Simulation summary

According to harmonic transition-state theory on RPBE//rev-vdW-DF2, the splitting of adsorbed CH3CH2CH into adsorbed CH3CH2C and one hydrogen adatom on the nitrogen-terminated (10-11) plane of epsilon-phase TaN has a lg(k_fwd/s⁻¹) at 200 °C of 8.1, a lg(k_fwd/s⁻¹) at 300 °C of 8.9, a lg(k_fwd/s⁻¹) at 400 °C of 9.4 and a common logarithm of the rate constant of the back reaction in s⁻¹ per site, at 300 °C and unit coverages of 3.1.
At the harmonic transition-state theory on r2SCAN+rVV10//rev-vdW-DF2 level, the reaction Ru(C2H5)(CO)* → Ru(CO)* + C2H5* on Ru(0001) (remark: the same calculation in rev-vdW-DF2 missed its lab check on barriers) shows a lg(k_fwd/s⁻¹) at 200 °C of 7.0, a lg(k_fwd/s⁻¹) at 300 °C of 8.0, a lg(k_fwd/s⁻¹) at 400 °C of 8.8 and a common logarithm of the rate constant of the back reaction in s⁻¹ per site, at 300 °C and unit coverages of 9.9.